First-principles data

| compound | space group | case | functional | volume [Å^3/atom] |
|---|---|---|---|---|
| CuNCO | Cm | +2.4% uniaxial strain along [010] | r2SCAN+rVV10 | 13 |